DFT results

Compound, Case, Functional, Remark, ETS relative to the gas-phase reactant [eV]
the reaction AlH(CH3)2* → Al(CH3)2* + H* on Al-terminated Al3Ta(110) precovered with 8.6 Cl per nm², 1.4 nm² cell, r2SCAN+rVV10//rev-vdW-DF2, "the same calculation in rev-vdW-DF2 missed its lab check on clean surfaces' barriers; the layer has a lower arrangement that the search missed; the surface itself rearranges; counts from the reactant's rearranged layer; may include a further rebuilding of the surface; the barrier may be too low, as DFT didn't follow the whole path", -1.32
"dissociation of adsorbed MoF6 into adsorbed MoF5 and F on I-covered, Si-terminated tetragonal MoSi2(112) (4.8 I nm⁻²)", in-plane cell area 1.24 nm², optB88-vdW//rev-vdW-DF2, "the same calculation in rev-vdW-DF2 missed its lab check on clean surfaces' barriers; the surface itself rearranges; the layer rearranges into a higher form than its reference, and a lower one may exist; any barrier to entering the layer is left out", -0.98
decomposition of CH3CH2OH* to CH3CHOH* + H* over Mo(110) in the presence of coadsorbed cyclopentadienyl (Cp) at 2.3 nm⁻², in-plane cell area 1.75 nm², optB88-vdW//rev-vdW-DF2, the same calculation in rev-vdW-DF2 missed its lab check on clean surfaces' barriers; any barrier to entering the layer is left out, 0.06
reaction Ru(chd)(CO)3* → Ru(CO)3* + chd* on Al-terminated RuAl(100) precovered with 4.3 C2H5 per nm², "1.61 nm² cell, chd: 1,3-cyclohexadiene", RPBE//rev-vdW-DF2, any barrier to entering the layer is left out, 2.68